Computed values

PBEsol+SOC predicts that the (10-10) surface of trigonal Fe3CrSb4 [P-3m1] (3.4 Å film) has an electronic density of states near the Fermi level (within about 0.2 eV) of 0.872 states/eV per atom, a largest local magnetic moment (spin contribution) of 3.475 μB and a maximum absolute site-resolved orbital moment m_orb of 0.093 μB.